According to DFT-r2SCAN, monoclinic Gd3CuO6 (space group No. 12) has a largest atom-resolved magnetic moment of 6.84 μB, a μ_0M_s of 0.00 T and a ferromagnetic stabilization energy relative to the lowest competing magnetic order of -4 meV per magnetic atom.
According to DFT-r2SCAN, rhombohedral SiHS (space group No. 148) has a magnetic moment per atom of 0.00 Bohr magnetons per atom.
At the DFT-PBE level, antiperovskite Fe3ZnC shows a magnetic moment per atom of 0.82 Bohr magnetons per atom.
According to DFT-r2SCAN, Cu3VO5Cl (space group Cm) has a formation enthalpy of -1.34 eV/atom.
At the DFT-r2SCAN level, Ta2VN3 (space group P-62m) shows a bulk modulus B of 343 GPa.
At the DFT-HSE06 level, LiHoF4 (space group I41/a) shows a formation enthalpy of -3.95 eV/atom.
At the DFT-r2SCAN level, tetragonal CaFe2P2 (space group No. 139) shows a calculated energy gap of 0.00 eV.
At the DFT-HSE06 level, monoclinic LiAlH4 (lithium aluminium hydride) (space group No. 14) shows a calculated direct band gap of 5.46 eV.
In experiments on NiFe2O4 (inverse spinel, Fd-3m), the ordered moment is 4.86 μB (for Fe, tetrahedral A site, neutron diffraction). In experiments on NiFe2O4 (spinel, Fd-3m), the saturation magnetisation is 0.339 T (298 K). At the DFT-r2SCAN level, inverse spinel nickel ferrite (space group No. 74) shows a largest atom-resolved magnetic moment of 3.82 μB, a μ_0M_s of 0.33 T and a ferromagnetic stabilization energy relative to the lowest competing magnetic order of -299.7 meV per magnetic atom.
At the DFT-PBE level, AuVS2 (space group P63/mmc) shows a D_calc of 7.61 g/cc, an energy above the convex hull of competing phases of -47 meV atom⁻¹, a cohesive energy of 4.36 eV/atom and a density of states at the Fermi level of 0.08 per eV per atom.
At the r²SCAN+rVV10 level, monoclinic LaThPN4 (space group No. 6) shows a formation enthalpy of -1.55 eV/atom.
According to DFT-PBE, orthorhombic LaIr3Si2 (space group No. 74) has a cell volume per atom of 16.9 Å³ per atom.
At the DFT-HSE06 level, cubic KBaHgBi (space group No. 216) shows a formation enthalpy of -0.70 eV/atom.
According to DFT-r2SCAN, orthorhombic Ca2GaSe (space group No. 63) has a formation enthalpy of -1.40 eV/atom.
At the r²SCANh level, Li3FeO4 (space group P2/c) shows a cell volume per atom of 8.0 Å³ per atom.
According to a study of an altermagnet's splitting in HSE06 (with r²SCAN+U's k-mesh correction), monoclinic Be2CoMnO4 (space group No. 7) has a mean AM spin splitting at the HSE06 level of 0.023 eV.
At the DFT-r2SCAN level, hexagonal Mn3BiSb (space group No. 187) shows a D_calc of 7.78 g/cc, an energy above the convex hull of competing phases of 116 meV atom⁻¹, a cohesive energy of 2.91 eV/atom and a density of states at the Fermi level of 0.37 per eV per atom.
At the the RPA on formation and cohesion (on PBEsol's orbitals) level, monoclinic TcRhSi2 (space group No. 4) shows an ACFDT-RPA formation energy of -0.62 eV/atom and a cohesive energy E_coh from ACFDT-RPA of 5.85 eV/atom.
At the DFT-r2SCAN level, orthorhombic Li3CuFe4O12 (space group No. 71) shows a magnetic moment per atom of 0.00 Bohr magnetons per atom.
According to DFT-r2SCAN, Bi2CoTcO6 (space group R3) has a formation enthalpy of -1.34 eV/atom.
According to r²SCAN+D4, NS2O2 (space group Cm) has a cell volume per atom of 16.4 Å³ per atom.
At the DFT-HSE06 level, trigonal CsAc5Bi4S2 (space group No. 164) shows a calculated energy gap of 0.30 eV.
At the DFT-r2SCAN level, tetragonal KEuMn2O6 (space group No. 123) shows a magnetic moment per atom of 0.00 Bohr magnetons per atom.
At the DFT-r2SCAN level, AgCr3V2S8 (space group Cm) shows a cell volume per atom of 18.1 Å³ per atom.
According to DFT-r2SCAN, hexagonal BaPt2Cu3 (space group No. 191) has a cell volume per atom of 17.9 Å³ per atom.
Experimentally, ZnGeN2 (orthorhombic, Pna21) has a band gap of 3.3 eV. At the DFT-r2SCAN level, tetragonal ZnGeN2 (zinc germanium nitride) (space group No. 115) shows a calculated energy gap of 1.53 eV.
At the DFT-HSE06 level, monoclinic Y2Mg7S10 (space group No. 12) shows a formation enthalpy of -1.77 eV/atom.
According to DFT-r2SCAN, hexagonal Ti5NbAl3 (space group No. 194) has a cell volume per atom of 16.5 Å³ per atom.
According to DFT-HSE06, monoclinic HgZn2F6 (space group No. 12) has a magnetic moment per atom of 0.00 Bohr magnetons per atom.
At the r²SCAN+U level, Zn2Ni3TeO8 (space group R-3m) shows a D_calc of 6.10 g/cc and an energy above the convex hull of competing phases of -14 meV atom⁻¹.
According to DFT-r2SCAN, CuGe2N3 (space group Cmc21) has a magnetic moment per atom of 0.00 Bohr magnetons per atom.
At the r²SCAN+U level, monoclinic ZnNi3Al2O8 (space group No. 8) shows a magnetic moment per atom of 0.29 Bohr magnetons per atom.